DFT results

r2SCAN+rVV10 predicts that triclinic KTlGeSeS2 in P-1 has an energy separation ΔE to the next valence band of 0.32 eV.

r2SCAN predicts that triclinic TlIn2AlF6 in P-1 has an energy separation ΔE to the next valence band of 0.70 eV.

r2SCAN+rVV10 predicts that monoclinic K2LiPaS4 in P2/m has an energy separation ΔE to the next valence band of 0.13 eV.

r2SCAN gives Zn2In2O5 in P63/mmc an energy separation ΔE to the next valence band of 0.00 eV.